| crystal | system | functional | remark | isotropic B-11 hyperfine coupling of the atom with the most spin (charge state -1) [MHz] |
|---|---|---|---|---|
| Si-site B complexed with H in the vicinity of the interface between SiO2 and basal-plane 4H-SiC | interface 1 (SiO2 on the silicon face, (0001), of 4H-SiC), 3.7 Å into the 4H-SiC | hybrid DFT (HSE06) | one site in one model; this method missed its lab check | 37.4 |
| a Ge dangling bond (backed by three Ge) with B in place of the Ge near the interface of Al2O3 on Ge(001) | 0.5 Å into the Ge from interface 2, the lower (001) face of Ge against Al2O3 | hybrid DFT (HSE06) | one site in one model; this method missed its lab check | 69.0 |